Calculated properties

r2SCAN ΔSCF on r2SCAN+rVV10 geometries predicts that an N atom (bonded to 2 C and Hf, and to Ta of the surface; N-C 1.47 to 1.48 Å, N-Hf 2.13 Å, N-surface Ta 2.37 Å) of intact adsorbed Hf(NEtMe)4 on clean c-TaN(100) with a distorted structure (0.65 nm⁻² coverage) (remark: not checked against measurements; the thin slab distorts; the surface is metastable, as it has a lower form; the slab is probably too thin, so it may be 0.4 eV off; the hole is probably overscreened in this small cell) has a core-level N 1s binding-energy shift (relative to N bonded to 2 C and Hf in gaseous Hf(NEtMe)4, after adding the adsorbate-free surface's work function) of 0.30 eV and a final-state (screening) part of the N 1s shift (relative to N bonded to 2 C and Hf in gaseous Hf(NEtMe)4, after adding the adsorbate-free surface's work function) of -1.89 eV.
PBEsol ΔSCF on r2SCAN geometries gives Y on Al's site next to Zr on Al's site in wurtzite AlN (space group P63mc) (charge +1, atom: N with 2 Al at 1.87 to 1.88 Å, 1 Zr at 2.03 Å and 1 Y at 2.19 Å, 2.0 Å from the defect) (remark: such values missed their lab check) a N 1s core-level binding energy shift from the defect-free crystal of 0.27 eV.
HSE06 ΔSCF on r2SCAN+rVV10 geometries predicts that an N atom (in C8H20N2OTa; bonded to C and Ta) of the adsorbed product of the step O-Ta(NtBu)(NEt2)2* + H2O → O-Ta(NtBu)(NEt2)(OH)* + HNEt2 (earlier: Ta(NtBu)(NEt2)3 binds at O-H and loses NEt2 as HNEt2) on amorphous InGaZnO$_{4}$ with 6.9 OH groups/nm² (0.86 nm⁻² coverage) (remark: not checked against measurements; one small patch, and a learned potential made the glass; the surface is metastable, as it has a lower form; the product may have lower forms) has a core-level N 1s binding-energy shift (relative to N bonded to C and Ta in gaseous Ta(NtBu)(NEt2)3) of -0.70 eV.
HSE06 ΔSCF on r2SCAN+rVV10 geometries predicts that an N atom (bonded to 3 H, and to Si of the surface; donating an H bond to F) of intact adsorbed NH3 on amorphous SiO$_{2}$ bearing 4.1 fluorine atoms per square nanometer (0.69 nm⁻² coverage) (remark: not checked against measurements; one small patch, and a learned potential made the glass; the surface is metastable, as it has a lower form) has a N 1s binding energy shift relative to N bonded to 3 H in gas-phase NH$_{3}$ of 1.90 eV.
HSE06 ΔSCF predicts that an N atom (bonded to 4 Ga at 1.94 to 1.98 Å; 5.1 Å from the defect's centre; 1.6 Å into the GaN from the interface at the Ga face (0001) of GaN) at an N vacancy (charge +1; 3.5 Å into the Al0.25Ga0.75N from the interface at the Ga face (0001) of GaN) in a stack of pseudomorphic Al$_{0.25}$Ga$_{0.75}$N layer on a GaN(0001) substrate (remark: atoms' shifts narrowly missed their lab check; one small model of the interface; the alloy is an ordered stand-in) has a N 1s core-level shift relative to the same atom in the defect-free structure of 0.35 eV.
r2SCAN ΔSCF on HSE06 geometries gives an N atom (bonded to 3 Ga at 1.83 to 1.84 Å; 0.0 Å from the defect's centre; 1.0 Å into the GaN from the interface at the N face (000-1) of GaN) at an N dangling bond (backed by three Ga) (charge -1; 1.0 Å into the GaN from the interface at the N face (000-1) of GaN) in a stack of GaN capped with SiO$_{2}$ on its polar surfaces (remark: atoms' shifts narrowly missed their lab check; one small model of the interface) a ΔE$_{B}$(N 1s) with respect to the mean E$_{B}$ inside the GaN without the defect of -2.02 eV.
HSE06 ΔSCF gives an N atom (bonded to 4 Si at 1.73 to 1.97 Å; 3.0 Å from the defect's centre; 4.1 Å into the amorphous Si3N4 from the interface at the N face (000-1) of Al0.25Ga0.75N) at interstitial H (charge -1; 5.4 Å into the amorphous Si3N4 from the interface at the N face (000-1) of Al0.25Ga0.75N) in a stack of Al$_{0.25}$Ga$_{0.75}$N capped with Si$_{3}$N$_{4}$ on its polar surfaces (remark: atoms' shifts narrowly missed their lab check; one small model of the interface; includes a wider rearrangement of the stack) a N 1s core-level shift relative to the same atom in the defect-free structure of 1.23 eV.
PBEsol ΔSCF on r2SCAN+rVV10 geometries predicts that an N atom (bonded to H and 2 C, and to Zr of the surface) of intact adsorbed HNMe2 on clean ($\bar{1}$11) face of ZrO$_{2}$ in the monoclinic phase (0.75 nm⁻² coverage) (remark: not checked against measurements) has a core-level N 1s binding-energy shift relative to N bonded to H and 2 C in gaseous HNMe2 of 0.16 eV.
PBEsol ΔSCF on r2SCAN+rVV10 geometries gives an N atom (bonded to 3 C, and to Co of the surface) of intact adsorbed NEt3 on pristine cobalt (0001) substrate (1.19 nm⁻² coverage) (remark: not checked against measurements; the hole is probably overscreened in this small cell) a core-level N 1s binding-energy shift (relative to N bonded to 3 C in gaseous NEt3, after adding the adsorbate-free surface's work function) of 0.49 eV.
r2SCAN ΔSCF on r2SCAN+rVV10 geometries predicts that an N atom (in C10H31N5Ta; bonded to 2 C and Ta; one of 4 alike) of reacted Ta(NMe2)5 (turned into C10H31N5Ta (with H from the slab, on O)) on amorphous Al$_{2}$O$_{3}$ with 7.2 OH groups/nm² (0.45 nm⁻² coverage) (remark: not checked against measurements; one small patch, and a learned potential made the glass; the surface is metastable, as it has a lower form; other products may be lower) has a core-level N 1s binding-energy shift relative to N bonded to 2 C and Ta in gaseous Ta(NMe2)5, a mean over 5 such atoms of 0.02 eV, a ΔBE_initial(N 1s) vs. N bonded to 2 C and Ta in gas-phase Ta(NMe2)5, 5-atom mean of 0.68 eV and a relaxation contribution to the N 1s BE shift relative to N bonded to 2 C and Ta in the free Ta(NMe2)5 molecule, a mean over 5 such atoms of -0.66 eV.
HSE06 ΔSCF on r2SCAN+rVV10 geometries gives an N atom (in C6H18N3Ti; bonded to 2 C and Ti, and to In of the surface; one of 2 alike) of the adsorbed product of the step O-H* + Ti(NMe2)4 → O-Ti(NMe2)3* + HNMe2 on bixbyite (Ia-3) In$_{2}$O$_{3}$ with a hydroxylated (111) face carrying bridging OH at an areal density of 3.4 nm⁻² (0.56 nm⁻² coverage) (remark: not checked against measurements; the product may have lower forms) a N 1s XPS chemical shift vs. N bonded to 2 C and Ti in gas-phase Ti[N(CH3)2]4 of -0.48 eV.
HSE06 ΔSCF predicts that an N atom (bonded to 3 Si at 1.68 to 1.75 Å; 2.7 Å from the defect's centre; 1.4 Å into the amorphous Si3N4 from the interface) at an N dangling bond (backed by two Si) with Se in place of the N (charge -2; 3.7 Å into the amorphous Si3N4 from the interface) in a stack of SiO$_{2}$/Si$_{3}$N$_{4}$ interface (remark: atoms' shifts narrowly missed their lab check; one small model of the interface; atoms move off their sites) has a N 1s core-level shift relative to the same atom in the defect-free structure of -2.84 eV.
r2SCAN ΔSCF on r2SCAN+rVV10 geometries gives an N atom (in H3N2; bonded to 2 H and N, and to W of the surface) of the adsorbed product of the step N2H4 → NHNH2* + H* (N2H4 dissociates at a bond to H) on pristine tungsten (110) substrate (0.88 nm⁻² coverage) (remark: not checked against measurements; the product may have lower forms) an E$_{B}$(N 1s) + Φ(adsorbate-free surface) − E$_{B}$(N 1s, N bonded to 2 H and N in N$_{2}$H$_{4}$ gas) of -0.42 eV, an initial-state component of the N 1s binding-energy shift with respect to N bonded to 2 H and another N in the free N$_{2}$H$_{4}$ molecule (vacuum-referenced by adding the adsorbate-free surface's work function) of 3.24 eV and a screening contribution to the N 1s binding energy shift with respect to N bound to 2 H and N in gaseous N$_{2}$H$_{4}$ (adsorbate-free surface work function added) of -3.66 eV.
r2SCAN ΔSCF on r2SCAN+rVV10 geometries gives an N atom (in C8H24N4Ta; bonded to 2 C and Ta; accepting an H bond from O; one of 4 alike) of the adsorbed product of the step O-H* + Ta(NMe2)5 → O-Ta(NMe2)4* + HNMe2 on amorphous Ta$_{2}$O$_{5}$ with 4.7 OH groups/nm² (0.79 nm⁻² coverage) (remark: not checked against measurements; one small patch, and a learned potential made the glass; the surface is metastable, as it has a lower form; the product may have lower forms) a core-level N 1s binding-energy shift relative to N bonded to 2 C and Ta in gaseous Ta(NMe2)5, a mean over 5 such atoms of -0.60 eV, a ΔBE_initial(N 1s) vs. N bonded to 2 C and Ta in gas-phase Ta(NMe2)5, 5-atom mean of 0.40 eV and a relaxation contribution to the N 1s BE shift relative to N bonded to 2 C and Ta in the free Ta(NMe2)5 molecule, a mean over 5 such atoms of -1.00 eV.
PBEsol ΔSCF on HSE06 geometries gives an N atom (bonded to 1 Al at 1.93 Å, 1 Si at 1.97 Å and 3 Ga at 1.97 to 2.31 Å; bonded to the added Si; 3.6 Å into the Al0.25Ga0.75N from the interface at the metal face (0001) of Al0.25Ga0.75N) at a Ga dangling bond (backed by three N) with Si in place of the Ga (charge +2; 1.6 Å into the Al0.25Ga0.75N from the interface at the metal face (0001) of Al0.25Ga0.75N) in a stack of Al$_{0.25}$Ga$_{0.75}$N capped with SiO$_{2}$ on its polar surfaces (remark: atoms' shifts narrowly missed their lab check; one small model of the interface) a N 1s core-level shift relative to the same atom in the defect-free structure of 1.43 eV, an initial-state term of ΔE$_{B}$(N 1s) relative to the same atom in the defect-free model of 1.53 eV and a final-state contribution to the N 1s core-level shift relative to the same atom without the defect of -0.10 eV.
r2SCAN ΔSCF gives Si on B's site next to a vacancy of B in h-BN (space group P63/mmc) (at the measured lattice, charge -2, atom: N with 2 B at 1.42 to 1.59 Å and 1 Si at 1.64 Å, part of the defect) (remark: such values missed their lab check) a N 1s core-level binding energy shift from the defect-free crystal of -2.74 eV, a N 1s initial-state CLS vs. defect-free bulk of -2.61 eV and a ΔE$_{B}$(N 1s) due to final-state effects (vs. the pristine host) of -0.13 eV.